[r2SCAN meta-GGA] LiAcPt2Si2 [P-3m1]: plasma frequency ω_p = 4.87 eV, √⟨v_F²⟩ = 6.98 ×10⁵ m/s, ρ_0 × λ = 15.0 ×10⁻¹⁶ Ω m², minimum plasma frequency = 4.39 eV, largest principal value of ω_p = 5.09 eV, ρ_0λ along the best axis = 14.0 ×10⁻¹⁶ Ω m²
[r2SCAN meta-GGA] CaLaNiZn [Amm2]: modulus of elasticity in shear = 17.3 GPa, Young's modulus of elasticity = 45.7 GPa, Poisson's ratio ν = 0.32, D_calc = 5.16 g/cc, inverse volume compressibility = 42.7 GPa, elastic anisotropy (universal index) = 0.48